According to PBE, C1 Nb1 Se1 Ti1 in P-3m1, #164 has a shear elastic modulus of 102 GPa and an elastic modulus of 255 GPa.
At the r2SCAN level, ScZr3As4 in P4/mmm shows a shear elastic modulus of 66 GPa and an elastic modulus of 167 GPa.
At the r2SCAN level, Al1 In1 Rh2 in Fm-3m, #225 shows a shear elastic modulus of 59 GPa and an elastic modulus of 161 GPa.
According to r2SCAN, Th7Ru3 in P63mc has a shear elastic modulus of 23 GPa and an elastic modulus of 64 GPa.
According to r2SCAN, B1 Li1 O2 in P2<sub>1</sub>, #4 has a shear elastic modulus of 32 GPa and an elastic modulus of 82 GPa.
At the r2SCAN level, As2 P4 Ru3 in Pnnm, #58 shows a shear elastic modulus of 139 GPa and an elastic modulus of 334 GPa.
At the r2SCAN level, V<sub>4</sub>Cr<sub>2</sub>C<sub>3</sub>H<sub>3</sub> in C2/m, #12 shows a shear elastic modulus of 153 GPa and an elastic modulus of 374 GPa.
At the r2SCAN level, Ni2 U1 in P6<sub>3</sub>/mmc, #194 shows a shear elastic modulus of 54 GPa and an elastic modulus of 146 GPa.
At the r2SCAN level, Ag1 Ni1 Ti4 in P4/mmm, #123 shows a shear elastic modulus of 55 GPa and an elastic modulus of 146 GPa.
According to PBE, Sb2 Ti5 Zr1 in P-4m2, #115 has a shear elastic modulus of 26 GPa and an elastic modulus of 74 GPa.
According to r2SCAN, Cu1 Pd1 Pt1 in R3m, #160 has a shear elastic modulus of 68 GPa and an elastic modulus of 183 GPa.
At the PBE level, B2 Dy1 Ru2 in Fddd, #70 shows a shear elastic modulus of 54 GPa and an elastic modulus of 147 GPa.
At the r2SCAN level, Al4 Os1 Re2 Rh2 in I4/mmm, #139 shows a shear elastic modulus of 136 GPa and an elastic modulus of 343 GPa.
Experiment gives Gd2O3 (C2/m) a shear modulus of 58 GPa (monoclinic, polycrystal, 293 K, zero porosity, read from graph) and a Young's modulus of 150 GPa (monoclinic, polycrystal, 293 K, zero porosity, read from graph). At the r2SCAN level, monoclinic Gd<sub>2</sub>O<sub>3</sub> shows a shear elastic modulus of 62 GPa and an elastic modulus of 162 GPa.
According to r2SCAN, Li8 O1 S15 Ta8 in Cm, #8 has a shear elastic modulus of 62.8 GPa and an elastic modulus of 153 GPa.
At the PBE level, Al2 B1 La1 Mn2 in P4/mmm, #123 (spin-unpolarized) shows a shear elastic modulus of 77 GPa and an elastic modulus of 190 GPa.
As measured, Ni (Fm-3m) has a shear modulus of 76 GPa (typical value) and a Young's modulus of 200 GPa (fcc, 298 K). According to PBE, Ni in Fm-3m has a shear elastic modulus of 96.1 GPa and an elastic modulus of 248 GPa.
At the PBE level, L10 VPt shows a shear elastic modulus of 142 GPa and an elastic modulus of 357 GPa.
At the r2SCAN level, PbCd4HfO8 in P2/m shows a shear elastic modulus of 46 GPa and an elastic modulus of 125 GPa.
According to r2SCAN, AlTaO4 in I41md has a shear elastic modulus of 129.3 GPa and an elastic modulus of 328 GPa.
At the r²SCAN+rVV10 level, Ag2 S1 Te1 Tl2 in Pmc2<sub>1</sub>, #26 shows a shear elastic modulus of 13 GPa and an elastic modulus of 35 GPa.
At the r2SCAN level, KGaMo2O8 in P-3 shows a shear elastic modulus of 19.6 GPa and an elastic modulus of 43 GPa.
At the r2SCAN level, Ni3 W1 in Pmmn, #59 shows a shear elastic modulus of 105 GPa and an elastic modulus of 279 GPa.
At the r2SCAN level, Be2 Gd1 Pt6 Rb1 in P6/mmm, #191 shows a shear elastic modulus of 29 GPa and an elastic modulus of 74 GPa.